Within r2SCAN, Cu2MnGeS4 (I-42m) (+2% biaxial strain in the (001) plane, other dimensions held) is found to have a photon energy at which the absorption coefficient reaches 10 μm⁻¹ of 1.855 eV, a power reflection coefficient at 589 nm of 27.82 %, a RI at 589 nm of 3.091, a 589 nm extinction coefficient of 0.626, a RI at 193 nm of 2.136 and a 193 nm extinction coefficient of 1.482. NiN4H6O4 (C2/m) (at 6 GPa) was studied in r²SCAN+rVV10, where its photon energy at which the absorption coefficient reaches 10 μm⁻¹ equals 2.656 eV, its power reflection coefficient at 589 nm equals 16.90 %, its RI at 589 nm equals 2.383, its 589 nm extinction coefficient equals 0.165, its RI at 193 nm equals 1.032 and its 193 nm extinction coefficient equals 1.335. AgGaSO (P1) (P1 order with 60% unlike pairs) was studied in TASK (remark: doubtful: a label or description may not fit the structure that was computed), where its photon energy at which the absorption coefficient reaches 10 μm⁻¹ equals 3.734 eV, its power reflection coefficient at 589 nm equals 15.34 %, its RI at 589 nm equals 2.287, its 589 nm extinction coefficient equals 0.001, its RI at 193 nm equals 2.314 and its 193 nm extinction coefficient equals 0.981. Within PBEsol, Sr3Ga3Si2SbO14 (P321) (on the lattice of Ba3Ga3Si2SbO14) is found to have a photon energy at which the absorption coefficient reaches 10 μm⁻¹ of 4.074 eV, a power reflection coefficient at 589 nm of 9.681 %, a RI at 589 nm of 1.903, a 589 nm extinction coefficient of 0.000, a RI at 193 nm of 2.176 and a 193 nm extinction coefficient of 0.521.